Computed values

Calculations on Li2Mn3TeO8 (space group P63mc) with PBE+U yield a maximum site-projected spin moment of 4.170 μB.

With GGA-PBE, we obtain for CrCsP₂Se₇ (space group C2) (+1% uniaxial deformation along [100], cell otherwise fixed) a maximum site-projected spin moment of 2.848 μB, a strain-induced change in total energy of 0.440 meV atom⁻¹ and a stress along the uniaxial loading direction (positive for tension) of 0.474 GPa.

With PBE+U, we obtain for V₂AgLiO₆ (space group C2/c) a maximum site-projected spin moment of 0.000 μB.

Calculations on V₂FeK₂O₇ (space group P4̄2₁m) with PBE+U yield a maximum site-projected spin moment of 3.710 μB.